Calculated properties

Task: estimate the PBEsol result for the (110) facet of Hg<sub>2</sub>SSe [I-42d, tetragonal] (10.6-Å-thick slab).
Answer: surface energy 0.23 J/m2

Q: What does PBEsol give for the (10-10) surface of Ca2Au3Zn6 [P-62m] (6.6 Å film)?
A: The surface energy is 1.03 J/m2.